Computed values

| formula | symmetry | system | method | net cell magnetic moment change ΔM for one added Mg atom [Bohr magnetons] |
|---|---|---|---|---|
| AlB2-type ZrB<sub>2</sub> | - | Mg interstitial | r²SCAN | 0.00 |
| SrZnO<sub>2</sub> | Pnma | Mg interstitial | r²SCAN | 0.00 |